hexagonal La2O3 [P-3m1], Hf on La's site next to a vacancy of O, charge -2, spin 3/2, on the O site with 4 La at a mean 2.39 Å, about C3v symmetry, nucleus: O with 4 La at 2.35 to 2.48 Å, 5.89 Å from the atom with the most spin by PBEsol on HSE06 geometries (remark: the ground state is unsure) -> isotropic ¹⁷O hyperfine coupling a -1.83 MHz, axial ¹⁷O hyperfine coupling b (A∥ = a + 2b) -0.16 MHz, quadrupole coupling eQVzz/h of ¹⁷O -0.74 MHz, net spin on the atom (in its Voronoi cell) 0.006 electrons
β-Ga2O3 [No. 12], point defect Ca_Ga, charge 0, spin 1/2, on the Ga site with 6 O at a mean 2.00 Å, about C1 symmetry, nucleus: O with 3 Ga at 1.84 to 1.97 Å, 2.81 Å from the atom with the most spin by r²SCAN on HSE06 geometries (remark: in a test radical the isotropic part was over 25% off the all-electron value) -> isotropic ¹⁷O hyperfine coupling a -17.5 MHz, axial ¹⁷O hyperfine coupling b (A∥ = a + 2b) -15.4 MHz
monoclinic ZrO2, N_O-C_O, charge 0, spin 1/2, on the O site with 4 Zr at a mean 2.21 Å and the O site with 3 Zr at a mean 2.09 Å, about C1 symmetry, nucleus: O with 4 Zr at 2.12 to 2.28 Å, 3.4 Å from the atom with the most spin by DD-PBE0 on HSE06 geometries (remark: this charge is never the stable one) -> isotropic ¹⁷O hyperfine coupling a -8.08 MHz, axial ¹⁷O hyperfine coupling b (A∥ = a + 2b) -2.24 MHz, quadrupole coupling eQVzz/h of ¹⁷O -1.02 MHz, net spin on the atom (in its Voronoi cell) 0.017 electrons
rutile GeO2 [P42/mnm], Zn on Ge's site, charge 0, spin 1, about Cs symmetry, nucleus: O with 2 Ge at 1.83 Å and 1 Zn at 1.98 Å, 2.81 Å from the atom with the most spin, mean of 2 alike by DFT-HSE06 -> isotropic ¹⁷O hyperfine coupling a -9.42 MHz, axial ¹⁷O hyperfine coupling b (A∥ = a + 2b) -5.45 MHz, quadrupole coupling eQVzz/h of ¹⁷O 7.65 MHz, field-gradient asymmetry η 0.26, net spin on the atom (in its Voronoi cell) 0.068 electrons, net s spin on the atom (in its PAW sphere) 0.003 electrons
hafnon (HfSiO4), Y_Hf-La_Hf, charge 0, spin 1, about C1 symmetry, nucleus: O with 1 Si at 1.62 Å, 1 Hf at 2.15 Å and 1 Y at 2.60 Å, 6.67 Å from the atom with the most spin by DFT-HSE06 (remark: the defect's images may have set the spin's place) -> isotropic ¹⁷O hyperfine coupling a -16.3 MHz, axial ¹⁷O hyperfine coupling b (A∥ = a + 2b) -37.9 MHz, quadrupole coupling eQVzz/h of ¹⁷O -8.18 MHz, field-gradient asymmetry η 0.84, net spin on the atom (in its Voronoi cell) 0.461 electrons, net s spin on the atom (in its PAW sphere) 0.008 electrons
MgO [Fm-3m], F on O's site next to Sc on Mg's site, charge 0, spin 1, about Cs symmetry, nucleus: O with 6 Mg at 2.06 to 2.14 Å, 3.62 Å from the atom with the most spin by DFT-HSE06 (remark: the ground state is unsure) -> isotropic ¹⁷O hyperfine coupling a -50.3 MHz, axial ¹⁷O hyperfine coupling b (A∥ = a + 2b) -2.98 MHz, quadrupole coupling eQVzz/h of ¹⁷O 0.35 MHz, field-gradient asymmetry η 0.48, net spin on the atom (in its Voronoi cell) 0.055 electrons, net s spin on the atom (in its PAW sphere) 0.011 electrons
monoclinic HfO2, Sn_Hf-Lu_Hf, charge 0, spin 1/2, about C1 symmetry, nucleus: O with 3 Hf at 2.04 to 2.13 Å, 2.79 Å from the atom with the most spin by PBEsol on HSE06 geometries -> isotropic ¹⁷O hyperfine coupling a -1.61 MHz, axial ¹⁷O hyperfine coupling b (A∥ = a + 2b) -5.03 MHz, quadrupole coupling eQVzz/h of ¹⁷O 0.61 MHz, net spin on the atom (in its Voronoi cell) 0.030 electrons
tetragonal SrTiO3 [I4/mcm], Co on Ti's site, charge -1, spin 2, about C1 symmetry, nucleus: O with 1 Co at 1.85 Å, 1 Ti at 2.05 Å and 3 Sr at 2.64 to 2.78 Å, 1.85 Å from the atom with the most spin by DFT-HSE06 (remark: the ground state is unsure; some of the distortion may be the host's own) -> isotropic ¹⁷O hyperfine coupling a -19.1 MHz, axial ¹⁷O hyperfine coupling b (A∥ = a + 2b) -1.87 MHz, quadrupole coupling eQVzz/h of ¹⁷O -2.25 MHz, field-gradient asymmetry η 0.04, net spin on the atom (in its Voronoi cell) 0.268 electrons, net s spin on the atom (in its PAW sphere) 0.011 electrons
bixbyite In2O3 [Ia-3], Zr on In's site next to a vacancy of In, charge -1, spin 1/2, on the In site with 6 O at a mean 2.18 Å and the In site with 6 O at a mean 2.19 Å, about C1 symmetry, nucleus: O with 3 In at 2.16 to 2.30 Å, with the most spin by DFT-HSE06 (remark: this charge is never the stable one) -> isotropic ¹⁷O hyperfine coupling a -44.4 MHz, axial ¹⁷O hyperfine coupling b (A∥ = a + 2b) -129 MHz, quadrupole coupling eQVzz/h of ¹⁷O -14.3 MHz, field-gradient asymmetry η 0.18, net spin on the atom (in its Voronoi cell) 0.890 electrons, net s spin on the atom (in its PAW sphere) 0.012 electrons
corundum (Al2O3), Ga_Al-Cl_O, charge +2, spin 1/2, about C1 symmetry, nucleus: O with 3 Al at 1.86 to 2.01 Å, with the most spin by r²SCAN on HSE06 geometries (remark: in a test radical the isotropic part was over 25% off the all-electron value) -> isotropic ¹⁷O hyperfine coupling a -77.8 MHz, axial ¹⁷O hyperfine coupling b (A∥ = a + 2b) -86.1 MHz
zircon (ZrSiO4), N_O-F_O, charge -1, spin 1/2, about Cs symmetry, nucleus: O with 1 Si at 1.63 Å and 2 Zr at 2.18 to 2.32 Å, 2.32 Å from the atom with the most spin by DFT-HSE06 (remark: this charge is never the stable one) -> isotropic ¹⁷O hyperfine coupling a 1.52 MHz, axial ¹⁷O hyperfine coupling b (A∥ = a + 2b) -0.77 MHz, quadrupole coupling eQVzz/h of ¹⁷O -3.33 MHz, field-gradient asymmetry η 0.75, net spin on the atom (in its Voronoi cell) 0.011 electrons, net p spin on the atom (in its PAW sphere) -0.001 electrons
HfZrO4 [No. 7], Sc_Hf-La_Hf, polar orthorhombic phase, Hf and Zr in alternate (001) planes, charge -1, spin 1/2, about C1 symmetry, nucleus: O with 2 Hf at 2.05 to 2.15 Å and 1 Zr at 2.15 Å, 4.55 Å from the atom with the most spin by r²SCAN on HSE06 geometries (remark: this charge is never the stable one; in a test radical the isotropic part was over 25% off the all-electron value) -> isotropic ¹⁷O hyperfine coupling a -6.34 MHz, axial ¹⁷O hyperfine coupling b (A∥ = a + 2b) -5.92 MHz
cubic Y2O3, point defect Zn_Y, charge 0, spin 1/2, on the Y site with 6 O at a mean 2.28 Å, about C1 symmetry, nucleus: O with 3 Y at 2.26 to 2.37 Å, with the most spin by r²SCAN on HSE06 geometries (remark: a lower, rearranged state exists; in a test radical the isotropic part was over 25% off the all-electron value) -> isotropic ¹⁷O hyperfine coupling a -84.7 MHz, axial ¹⁷O hyperfine coupling b (A∥ = a + 2b) -110 MHz